crystal  space group  theory  calculated energy band gap [eV]  lab value
MgZrN2  R-3m, rhombohedral  evGW0  2.2  -
ordered ZnTe0.5S0.5  I-42d, tetragonal  HSE06 hybrid DFT  2.6  ZnTe0.5S0.5 (alloy): band gap = 2.36 eV
Y3Fe2Ga3O12 garnet  -  HSE06 hybrid DFT  4.1  -
CrBe7Sn8Sb16  I-4, tetragonal  r2SCAN meta-GGA  0.0  -